First-principles data

| Formula | Case | Functional | Remark | Isotropic part of the zinc-67 hyperfine coupling [MHz] | Zn-67 anisotropic HFCC A_dip (A∥ = A_iso + 2A_dip) [MHz] |
|---|---|---|---|---|---|
| ZnO | Zn-site vacancy adjacent to a S substitutional on O, charge +1, spin 1/2, about C1 symmetry, nucleus: Zn with 3 O at 1.92 to 1.93 Å and 1 S at 2.69 Å, 2.69 Å from the atom with the most spin | r2SCAN on HSE06 geometries | the isotropic part lacks core polarization | 7.62 | 4.26 |